Computed values

Crystal  System  Theory  Remark  Result
reaction MoO2(acac)2* → MoO2(acac)* + acac* on Mo(321) precovered with 5.4 CH3 per nm²  1.67 nm² cell, acac: acetylacetonate  rev-vdW-DF2  this method missed its lab check on clean surfaces' barriers; the barrier may be far too high, as the path may not begin at the reactant's lowest pose; the layer rearranges into a higher form than its reference, and a lower one may exist; the search may have missed a lower arrangement of the layer; DFT didn't follow the whole path  energy of the transition state relative to the gas-phase reactant -3.42 eV
HCHO* → CH2* + O* on Cp-precovered Rh(111) (1.9 Cp/nm²)  1.57 nm² cell  RPBE//rev-vdW-DF2  any barrier to entering the layer is left out  energy of the transition state relative to the gas-phase reactant 0.85 eV
the reaction (CH3)2NNH2* → CH3N(CH2)NH2* + H* on Ru(0001) precovered with 1.3 dmpd per nm²  1.59 nm² cell, dmpd: 2,4-dimethylpentadienyl  rev-vdW-DF2  this method missed its lab check on clean surfaces' barriers; any barrier to entering the layer is left out  energy of the transition state relative to the gas-phase reactant -0.88 eV
dissociation of adsorbed HCOOH into adsorbed CHOH and O on the Ir(211) surface precovered with 1.6 MeCp ligands per nm²  1.82 nm² cell  r2SCAN+rVV10//rev-vdW-DF2  the same calculation in rev-vdW-DF2 missed its lab check on clean surfaces' barriers; any barrier to entering the layer is left out  energy of the transition state relative to the gas-phase reactant -0.71 eV
SiH3N(CH3)2(ads) → N(CH3)2(ads) + SiH3(ads) on Si-terminated TiSi2(111) (C54 phase) precovered with 17.6×10¹⁴ Ti atoms/cm²  1.36 nm² cell  r2SCAN+rVV10//rev-vdW-DF2  the same calculation in rev-vdW-DF2 missed its lab check on clean surfaces' barriers; the program warned about an electronic state  energy of the transition state relative to the gas-phase reactant -2.62 eV
reaction SiH3CH3* → CH3* + SiH3* on Si-terminated tetragonal MoSi2(112) precovered with 6.5 CH3 per nm²  1.24 nm² cell  optB88-vdW//rev-vdW-DF2  the same calculation in rev-vdW-DF2 missed its lab check on clean surfaces' barriers; the layer has a lower arrangement that the search missed; the barrier may be far too high, as the path may not begin at the reactant's lowest pose; the surface itself rearranges; counts from the reactant's rearranged layer; the top may be too high, as its layer is in a higher form than the reactant's; may include a further rebuilding of the surface  energy of the transition state relative to the gas-phase reactant 2.77 eV; energy of the transition state less that on the clean surface, both relative to the gas 1.80 eV